First-principles data

compound & space group & system & experiment & theory & remark & result \\
\hline
TaBa2O4 & I4/mmm & - & - & DFT-LDA & - & DOS near E_F (about ±0.2 eV) 0.302 states/eV per atom \\
MoWO4 & Cmmm & -1.5% strain applied along the [001] axis & - & TPSS & - & DOS near E_F (about ±0.2 eV) 0.269 states/eV per atom \\
IrCu2 & C2/m & - & - & r2SCAN+rVV10 & - & DOS near E_F (about ±0.2 eV) 1.103 states/eV per atom \\
ZnCa3 & Pm-3m & - & - & PBEsol+D3(BJ) & - & DOS near E_F (about ±0.2 eV) 1.307 states/eV per atom \\
Y2Fe4Si3Ge & Amm2 & +2.4% biaxial strain in the (001) plane & - & hybrid DFT (HSE06) & - & DOS near E_F (about ±0.2 eV) 0.351 states/eV per atom; energy relative to the unstrained structure 18.14 meV/atom; mean biaxial stress (tension positive) 8.001 GPa \\
Cu2Sb-type AlMnGe & - & +2% strain applied along the [001] axis & unstrained AlMnGe (Cu2Sb type, P4/nmm): ordered moment = 1.7 μB (for Mn, M(I) site) & DFT (r2SCAN) & - & DOS near E_F (about ±0.2 eV) 0.325 states/eV per atom; degree of spin polarisation around E_F 48.97 %; maximum local spin moment 2.646 μB; energy relative to the unstrained structure 4.317 meV/atom; σ_uniaxial (tensile > 0) 4.431 GPa \\
InSb2 & P-3m1 & - & - & OFR2 & - & DOS near E_F (about ±0.2 eV) 0.547 states/eV per atom; mean Fermi speed 9.776 10⁵ m/s \\
Ni4TeS3 & Pm & +1.5% [100] uniaxial strain, lateral dimensions fixed & - & TM & - & DOS near E_F (about ±0.2 eV) 0.749 states/eV per atom \\
NiLaO2 & P4/mmm & -2.4% biaxial strain parallel to (001), zero out-of-plane strain & - & DFT-LDA & - & DOS near E_F (about ±0.2 eV) 0.308 states/eV per atom; mean Fermi speed 5.125 10⁵ m/s; maximum local spin moment 0.000 μB \\
IrSb & P63/mmc & +3.6% uniaxial strain along [1-100] & - & hybrid DFT (HSE06) & - & DOS near E_F (about ±0.2 eV) 0.357 states/eV per atom; mean Fermi speed 9.759 10⁵ m/s; energy relative to the unstrained structure 13.85 meV/atom; σ_uniaxial (tensile > 0) 5.668 GPa \\
NbIrRhPt & Pmmm & - & - & HSE03 & - & DOS near E_F (about ±0.2 eV) 0.525 states/eV per atom; mean Fermi speed 4.585 10⁵ m/s \\
ScSnTe & P4/nmm & +1% biaxial strain in the (001) plane, other dimensions held & - & TM & - & DOS near E_F (about ±0.2 eV) 0.509 states/eV per atom; energy relative to the unstrained structure 2.354 meV/atom; mean biaxial stress (tension positive) 1.837 GPa \\
AgRhMg4 & P4/mmm & - & - & N12 & - & DOS near E_F (about ±0.2 eV) 0.296 states/eV per atom; isotropic shear modulus μ (Hill approximation) 36.18 GPa; isotropic Young's modulus in the Voigt–Reuss–Hill (VRH) scheme 92.07 GPa; elastic stiffness constant C11 101.6 GPa; elastic stiffness constant C12 61.76 GPa; elastic stiffness constant C13 54.83 GPa \\
Cr2WTa & Fm-3m & - & - & LAK & - & DOS near E_F (about ±0.2 eV) 0.566 states/eV per atom; mean Fermi speed 5.026 10⁵ m/s \\
Ta2Nb2CN3 & Pm & - & - & DFT-LDA & - & DOS near E_F (about ±0.2 eV) 0.406 states/eV per atom \\
Ir2Ti2Ca & I4/mmm & - & - & r2SCAN-L & - & DOS near E_F (about ±0.2 eV) 0.837 states/eV per atom \\
AuCo3Ca2 & R-3m & biaxial ε_∥ = +2%, (10-10) plane & - & hybrid DFT (HSE06) & - & DOS near E_F (about ±0.2 eV) 0.252 states/eV per atom; degree of spin polarisation around E_F 5.10 %; maximum local spin moment 1.929 μB; energy relative to the unstrained structure 5.490 meV/atom; mean biaxial stress (tension positive) 2.152 GPa \\
InCuPt2 & I4/mmm & - & - & OFR2 & - & DOS near E_F (about ±0.2 eV) 0.281 states/eV per atom; mean Fermi speed 9.516 10⁵ m/s \\
RuPt2Ag & P4/mmm & - & - & DFT (PBEsol) & - & DOS near E_F (about ±0.2 eV) 1.029 states/eV per atom; mean Fermi speed 3.573 10⁵ m/s; isotropic shear modulus μ (Hill approximation) 95.23 GPa; isotropic Young's modulus in the Voigt–Reuss–Hill (VRH) scheme 251.3 GPa; elastic stiffness constant C11 429.4 GPa; elastic stiffness constant C12 121.8 GPa \\
Cu2ZnSnSeTe3 & Cm & - & - & optB88-vdW & - & DOS near E_F (about ±0.2 eV) 0.092 states/eV per atom \\
RhLaP & I4_1md & - & - & MN12-L & - & DOS near E_F (about ±0.2 eV) 0.505 states/eV per atom \\
NiPdLa2Sb2 & P-6m2 & - & - & GAM & doubtful: it relaxed to a cell whose proportions differ from the given one's by over 8% & DOS near E_F (about ±0.2 eV) 0.389 states/eV per atom \\
GaIrMgSr & R3m & - & - & DFT (PBEsol) & - & DOS near E_F (about ±0.2 eV) 0.596 states/eV per atom; isotropic shear modulus μ (Hill approximation) 27.07 GPa; isotropic Young's modulus in the Voigt–Reuss–Hill (VRH) scheme 69.34 GPa; elastic stiffness constant C11 145.0 GPa; elastic stiffness constant C12 66.01 GPa; elastic stiffness constant C13 26.78 GPa \\
NiIr3Co4 & C222 & - & - & PBEsol+SOC & - & DOS near E_F (about ±0.2 eV) 1.396 states/eV per atom; maximum local spin moment 1.365 μB; max. abs. orbital moment on a single atom 0.095 μB \\
Sc3Sn & P63/mmc & - & - & DFT-LDA & - & DOS near E_F (about ±0.2 eV) 1.826 states/eV per atom \\
Cu3Si2 & C2/m & in the Cu3Ga2 lattice & - & DFT (r2SCAN) & - & DOS near E_F (about ±0.2 eV) 0.304 states/eV per atom; direction-averaged ω_p 7.416 eV; bulk resistivity × MFP, directional mean 8.707 10⁻¹⁶ Ω m² \\
Al4NiGe & P4/mmm & - & - & hybrid DFT (HSE06) & - & DOS near E_F (about ±0.2 eV) 0.250 states/eV per atom \\
SnMo3W3Ge & R3 & - & - & optB88-vdW & - & DOS near E_F (about ±0.2 eV) 0.496 states/eV per atom \\
RuAl5 & Pmmm & - & - & DFT (PBEsol) & - & DOS near E_F (about ±0.2 eV) 0.404 states/eV per atom \\
In3Mg2 & R-3m & - & - & hybrid DFT (HSE06) & doubtful & DOS near E_F (about ±0.2 eV) 0.369 states/eV per atom \\
AlIn2NSb2 & P3m1 & - & - & r2SCAN-L & - & DOS near E_F (about ±0.2 eV) 0.180 states/eV per atom \\
TaNbTi2C3 & R3m & - & - & DFT (PBEsol) & - & DOS near E_F (about ±0.2 eV) 0.482 states/eV per atom \\